Calculated properties

At the AM05 level, AuAlSe2 in R-3m, no. 166 shows a volume of 23 Å³ per atom.

At the GGA-PBEsol level, Zn6TiO8 in Fm-3m, no. 225 shows a volume of 10 Å³ per atom.